First-principles data

| Compound | Symmetry | Case | Functional | Remark | Result |
|---|---|---|---|---|---|
| SrCa3O4 | Pm-3m | - | Boltzmann equation in r²SCAN | - | r2SCAN Boltzmann-equation mean phonon linewidth relative to frequency at 600 K 8.27 % |
| MnCr2Se4 | C2/m, No. 12 | - | r²SCAN | without scattering by spins | lattice contribution to the thermal conductivity along a at room temperature (Boltzmann transport, r2SCAN functional) 2.87 W m⁻¹ K⁻¹; κ_lat,b (300 K, BTE, r2SCAN) 5.90 W m⁻¹ K⁻¹; lattice contribution to the c-axis thermal conductivity at room temperature from Boltzmann transport theory at the r2SCAN level 4.23 W m⁻¹ K⁻¹; isotopically pure average lattice thermal conductivity at room temperature (r2SCAN, BTE) 4.29 W m⁻¹ K⁻¹; r2SCAN Boltzmann-transport lattice thermal conductivity κl along the best-conducting direction at room temperature 5.90 W m⁻¹ K⁻¹ |
| Gd3GaO6 | Cmc2_1, No. 36 | - | r²SCAN | without LO-TO splitting | top zone-centre optical mode 659 cm-1 |
| TiSn9O20 | Cmmm | temperature: 300 | Boltzmann equation in r²SCAN | - | average κL (r2SCAN, 300 K) 25.2 W m⁻¹ K⁻¹; smallest principal value of the lattice thermal conductivity tensor at room temperature from the Boltzmann transport equation with r²SCAN 21.62 W m⁻¹ K⁻¹; max-to-min anisotropy ratio of the phonon thermal conductivity at room temperature from r²SCAN BTE calculations 1.37; r2SCAN Boltzmann-equation mean phonon linewidth relative to frequency at room temperature 0.97 % |
| melilite-type Ba2ZnGe2OS6 | - | - | r²SCAN+rVV10 | - | incompressibility 48 GPa |
| Na2OsO4 | P-62m, No. 189 | - | r²SCANh | - | formation energy per atom -1.49 eV atom⁻¹ |
| LaCuO2 | P3m1, No. 156 | - | DD-r²SCANH with spin-orbit coupling | - | minimum direct energy gap less the fundamental gap with the dielectric-dependent hybrid DD-r²SCANH 0.08 eV |
| SnVO4 | I41md | - | r²SCAN+U | - | mass density 5.90 g cm⁻³; decomposition energy ΔEd (compound minus competing phases) 40 meV atom⁻¹ |
| BaY2ZnO5 | Pnma, No. 62 | - | HSE06 | - | theoretical VBM–CBM gap 4.72 eV |
| AgZn2BO4 | I-42m, No. 121 | - | HSE06 | - | formation energy per atom -1.54 eV atom⁻¹ |
| BeAl2SiN4 | Pc | temperature: 300 | HSE06 | - | lattice thermal cond. κ_latt ∥ c (T = 300 K, HSE06, Boltzmann eq.) 127.32 W m⁻¹ K⁻¹ |
| LiMg2Ag2 | Cmcm, No. 63 | (110) slab | r²SCAN | - | γ_surf 0.81 J/m^2 |